First-principles data

With PBE+D3(BJ), we obtain for MgSiN2 in R-3m (remark: doubtful: it includes the strain energy of another functional's geometry) a relative energy E_rel (reference: Pna21 structure) of 198.7 meV atom⁻¹.

Calculations on fluorite-type SiO2 in Fm-3m with non-SCC DFTB (tight binding) yield a relative energy E_rel (reference: Pna21 structure) of 1594 meV atom⁻¹.